## TaN (P-62m), at 4 GPa
PBEsol results
mean density of states in a window of roughly ±0.2 eV centred on E_F: 0.095 states/eV per atom

## RbCrF6 (R-3)
PBEsol results
maximum spin magnetic moment on a single atom: 0.875 μB

## double perovskite barium indium tantalate
HSE06+BSE results
E_b^exc of the direct-exciton ground state: 0.976 eV
first bright exciton energy E_X: 5.419 eV
real part of the complex refractive index at 589 nm with excitonic effects: 2.200

## ditin trisulfide (C2/m)
rVV10 results
mean density of states in a window of roughly ±0.4 eV centred on E_F: 0.430 states/eV per atom
highest Gamma-point phonon wavenumber of the calculated cell: 268.5 1/cm

## Fe3GeAl2 (P4/mmm)
PBEsol results
remark: without LO-TO splitting
highest Γ-point phonon frequency: 352 1/cm

## NaMoTl2F6 (Fm-3m)
HISS results
net magnetic moment μ: 0.30 μB per atom

## SbGaAlAs3 (C2221)
PBEsol results
computed energy band gap: 0.00 eV

## C11b Zr2Pd, shear strain of +4.5% between the [110] and [001] directions
EAM (force field) results
remark: without LO-TO splitting
highest Γ-point phonon frequency: 187 1/cm